Q: What does r2SCAN+rVV10 give for the (111) surface of Rb2HfS3 (Pnma)?
A: The surface energy is 0.42 J/m2.

Q: What does DFT (r2SCAN) give for the Nb$_2$Sr$_6$O$_{11}$ (11-1) surface (P1, no. 1)?
A: The surface energy is 1.08 J/m2.

Task: estimate the DFT (r2SCAN) result for the (11-2) surface of Dy2PdGa3 (Cm).
Answer: surface energy 1.19 J/m2

Q: What does r2SCAN+rVV10 give for the TaMgLaSrO$_6$ (001) surface (Pc, no. 7) (remark: may be polar)?
A: The surface energy is 1.72 J/m2.

Q: What does DFT (r2SCAN) give for the (211) surface of Ba3Nb4O12 (Im-3m)?
A: The surface energy is 1.17 J/m2.

Task: estimate the DFT (r2SCAN) result for the (11-20) surface of Ca9Pb3O2 (P-3m1).
Answer: surface energy 0.79 J/m2

Task: estimate the DFT (r2SCAN) result for the Bi$_2$Ca$_2$Se$_5$ (0001) surface (P-3m1, no. 164).
Answer: surface energy 0.04 J/m2

Task: estimate the r2SCAN+rVV10 result for the Ga$_3$LaCaOS$_6$ (001) surface (P2$_1$, no. 4).
Answer: surface energy 0.81 J/m2

Q: What does r2SCAN+rVV10 give for the (112) surface of In2S3 (I41md) (remark: perhaps lowered by a distortion)?
A: The surface energy is 0.53 J/m2.

Task: estimate the r2SCAN+rVV10 result for the (10-1) surface of Pb6Se5 (C2/m).
Answer: surface energy 0.28 J/m2

Q: What does DFT (r2SCAN) give for the (101) surface of Nb4MoMn (P4/mmm) (no spin)?
A: The surface energy is 2.81 J/m2.

Task: estimate the r2SCAN+rVV10 result for the ZnLaCa$_2$ (041) surface (Cmcm, no. 63).
Answer: surface energy 0.76 J/m2

Q: What does DFT (r2SCAN) give for the InMgLi (11-24) surface (P6$_3$/mmc, no. 194)?
A: The surface energy is 0.66 J/m2.

Task: estimate the DFT (r2SCAN) result for the InCuSiS$_4$ (121) surface (I-4, no. 82) (remark: may be polar).
Answer: surface energy 0.49 J/m2

Task: estimate the DFT (r2SCAN) result for the TiLu$_2$O$_5$ (011) surface (Ama2, no. 40).
Answer: surface energy 0.87 J/m2

Task: estimate the DFT (r2SCAN) result for the MnCo$_2$Ge (331) surface (Fm-3m, no. 225).
Answer: surface energy 2.27 J/m2